fcc Co, substitutional Ta impurity | RPBE (remark: this method missed its lab check) | Ω_rel: 6.0 Å3 | dE_f/dε for biaxial strain in the (111) plane, tension positive: -103 meV/% | strain coefficient of the formation energy for uniaxial stress along [100], tension positive: -19 meV/%
HfO2 (Pca21), substitutional N impurity at the O site, minimum-energy configuration at every charge state | DD-r²SCAN (remark: not checked against measurements) | defect relaxation volume in charge state -1 at E_F = E_VBM: 2.9 Å3 | ΔV_rel (q = -1, E_F = E_C): 1.1 Å3 | biaxial strain coefficient of the formation energy ((001) plane, tensile strain positive) in charge state -1, Fermi energy at the valence-band maximum: -39 meV/% | dE^f/dε under [100] uniaxial tension, charge state -1, E_F = E_V: 13 meV/%
Mo5Si3 (I4/mcm), interstitial Si | DFT-r2SCAN | relaxation volume V_rel calculated with a supercell of 192 lattice sites: 16.9 Å3 | distance from the point-defect atom to the closest silicon atom: 2.10 Å
GaN, Rh in an interstitial position, minimum-energy configuration at every charge state | DD-r²SCAN (remark: not checked against measurements) | defect relaxation volume in charge state -1 at E_F = E_VBM: 21.4 Å3 | ΔV_rel (q = -1, E_F = E_C): 15.4 Å3 | biaxial strain coefficient of the formation energy ((001) plane, tensile strain positive) in charge state -1, Fermi energy at the valence-band maximum: -444 meV/% | rate of change of the formation energy with uniaxial-stress tensile strain along [100], q = -1, Fermi energy at the valence band edge, lowest value over orientations: -183 meV/% | formation energy change per unit tensile strain under [100] uniaxial stress, highest value over orientations, q = -1, E_F at the valence band maximum: -81 meV/%
IrSi (Pnma), bound N–vacancy pair, with the vacancy on the Ir site,, N coordinated by 3 Si and 1 Ir | DFT-r2SCAN (remark: rough, from a coarse k-mesh) | Ω_rel: -2.7 Å3
WC-type NTa, substitutional Zn impurity at the Ta site | DFT-r2SCAN (remark: not checked against measurements) | Ω_rel: -0.4 Å3 | on-site magnetic moment of the solute: 0.1 μ_B | ΔM_tot (defective minus pristine cell): 2.0 μ_B | dE_f/dε for biaxial strain in the (001) plane, tension positive: -43 meV/% | strain coefficient of the formation energy for uniaxial stress along [100], tension positive: -15 meV/%
MgO, Al in an interstitial position, lowest-energy structure on the migration pathway | DFT-HSE06 (remark: not checked against measurements) | defect relaxation volume in charge state +3 at E_F = E_VBM: 27.4 Å3 | ΔV_rel (q = +3, E_F = E_C): 58.4 Å3
beta-N4Si3, substitutional P impurity at the Si site next to a substitutional O impurity at the N site, minimum-energy configuration at every charge state | DD-r²SCAN (remark: not checked against measurements) | defect relaxation volume in charge state -2 at E_F = E_VBM: 5.2 Å3 | ΔV_rel (q = -2, E_F = E_C): 0.7 Å3 | biaxial strain coefficient of the formation energy ((001) plane, tensile strain positive) in charge state -2, Fermi energy at the valence-band maximum: -92 meV/% | rate of change of the formation energy with uniaxial-stress tensile strain along [100], q = -2, Fermi energy at the valence band edge, lowest value over orientations: -50 meV/% | formation energy change per unit tensile strain under [100] uniaxial stress, highest value over orientations, q = -2, E_F at the valence band maximum: -1 meV/%
GaInO4Zn (P2/m), substitutional N impurity at the O site next to a substitutional Al impurity at the Ga site, cation-ordered supercell, global-minimum configuration found per charge state | DFT-HSE06 (remark: the pair may not be bound; not checked against measurements) | defect relaxation volume in charge state -1 at E_F = E_VBM: -1.9 Å3 | ΔV_rel (q = -1, E_F = E_C): -5.6 Å3 | biaxial strain coefficient of the formation energy ((001) plane, tensile strain positive) in charge state -1, Fermi energy at the valence-band maximum: -18 meV/% | dE^f/dε under [100] uniaxial tension, charge state -1, E_F = E_V: 6 meV/%
NV2 (P-31m), diffusion of interstitial H, at the energy maximum along the (001) in-plane migration path, H 3-fold coordinated by V | DFT-r2SCAN (remark: rough, from a coarse k-mesh) | Ω_rel: 2.3 Å3
alpha-Al2O3, H in an interstitial position, minimum-energy configuration at every charge state | DD-r²SCAN (remark: not checked against measurements) | defect relaxation volume in charge state -1 at E_F = E_VBM: 5.1 Å3 | ΔV_rel (q = -1, E_F = E_C): -3.0 Å3 | biaxial strain coefficient of the formation energy ((001) plane, tensile strain positive) in charge state -1, Fermi energy at the valence-band maximum: -378 meV/% | dE^f/dε under [100] uniaxial tension, charge state -1, E_F = E_V: -133 meV/%
N2OSi2 (Cmc21), H in an interstitial position next to a substitutional B impurity at the Si site, minimum-energy configuration at every charge state | DFT-HSE06 (remark: not checked against measurements) | defect relaxation volume in charge state +1 at E_F = E_VBM: -12.0 Å3 | ΔV_rel (q = +1, E_F = E_C): -2.7 Å3
beta-Ga2O3, H in an interstitial position next to a substitutional F impurity at the O site, minimum-energy configuration at every charge state | DFT-r2SCAN (remark: not checked against measurements) | defect relaxation volume for q = 0: 7.0 Å3 | slope of the defect formation energy versus biaxial strain in the (001) plane (tensile positive) for charge state 0: -39 meV/% | strain coefficient of the formation energy for uniaxial stress along [100], tension positive, charge state q = 0: -30 meV/%
Au, vacancy next to a substitutional Zr impurity, lowest-energy structure on the migration pathway | RPBE (remark: the same calculation in PBEsol missed its lab check) | Ω_rel: -4.1 Å3
Si2Ti (Fddd), substitutional Ge impurity at the Si site, a < b < c | DFT-r2SCAN | relaxation volume V_rel calculated with a supercell of 192 lattice sites: 2.7 Å3 | distance from the point-defect atom to the closest titanium atom: 2.56 Å | Bader charge of the Ge defect atom: -0.66 e
4H-SiC (P63mc), B on C's site next to P on C's site, in its lowest form at each charge | DFT-r2SCAN (remark: not checked against measurements) | defect relaxation volume in charge state +1 at E_F = E_VBM: 16.2 Å3 | ΔV_rel (q = +1, E_F = E_C): 16.5 Å3 | biaxial strain coefficient of the formation energy ((001) plane, tensile strain positive) in charge state +1, Fermi energy at the valence-band maximum: -404 meV/% | rate of change of the formation energy with uniaxial-stress tensile strain along [100], q = +1, Fermi energy at the valence band edge, lowest value over orientations: -204 meV/% | formation energy change per unit tensile strain under [100] uniaxial stress, highest value over orientations, q = +1, E_F at the valence band maximum: -91 meV/%